DFT results

At the r²SCAN+rVV10//rev-vdW-DF2 level, the surface reaction *HF → *F + *H on the Mo(110) surface already carrying 7.1 fluorine atoms per nm² (1.12 nm² cell) (remark: the same calculation in rev-vdW-DF2 missed its lab check on clean surfaces' barriers; any barrier to entering the layer is left out) shows an energy of the transition state relative to the gas-phase reactant of -0.02 eV.
At the optB88-vdW//rev-vdW-DF2 level, the reaction CHCHC* → CHC* + CH* on Ir(211) (remark: not checked against measurements) shows a reaction energy (each species adsorbed separately) of -0.10 eV.
According to B2GP-PLYP-D3(BJ)//ωB97X-D3(BJ), the gas-phase dissociative electron attachment e⁻ + Mg(NMe2) → Mg + NMe2⁻ (remark: not checked against measurements) has a thermochemical threshold energy at 0 K of 0.85 eV.
According to r²SCAN with spin–orbit coupling + Boltzmann transport with a constant mean free path, 4H-silver (r2SCAN structure) (remark: the same calculation in r2SCAN missed its lab check) has an ordinary weak-field Hall coefficient at 295 K (negative if electron-like) (field along a) of -0.940 ×10⁻¹⁰ m³/C, an ordinary weak-field Hall coefficient at 295 K (negative if electron-like) (field along c) of -0.535 ×10⁻¹⁰ m³/C and an ordinary weak-field Hall coefficient at 295 K (negative if electron-like) (averaged over directions) of -0.805 ×10⁻¹⁰ m³/C.
According to r²SCAN on r²SCAN+rVV10 geometries, one NO molecule in phosphosilicate glass with one P to eight Si (modelled as Si32P4O74) (remark: not checked against measurements; the glass is a bond-switching model; the search can miss sites where the gas takes an electron or reacts) has a solution energy at the lowest site (from the free gas, negative if bound, median over 5 cells) of -0.10 eV.
At the optB88-vdW//rev-vdW-DF2 level, CHNH2* dissociation to CNH2* + H* over the Ru/Si-terminated CsCl-type RuSi(110) slab (remark: the same calculation in rev-vdW-DF2 missed its lab check) shows an activation barrier from the adsorbed reactant of 0.58 eV.
According to r²SCAN on HSE06 geometries, the (V_O–V_In) defect complex in IGZO (space group P2/m) (Ga and Zn ordered in rows, charge 0, spin 1/2, on the In site with 6 O at a mean 2.19 Å and the O site with 3 In and 1 Zn at a mean 2.12 Å, about Cs symmetry, nucleus: O with 1 Zn at 2.02 Å and 2 In at 2.22 Å, with the most spin) has a quadrupole coupling eQVzz/h of ¹⁷O of -12.3 MHz and a net spin on the atom (in its Voronoi cell) of 0.801 electrons.
At the PBE0-D3(BJ)//ωB97X-D3(BJ) level, the DEA reaction of an isolated La(SH) molecule yielding La⁻ and neutral SH (remark: not checked against measurements; an atom's spin-orbit lowering may be too small) shows a thermochemical threshold energy at 0 K of 3.40 eV.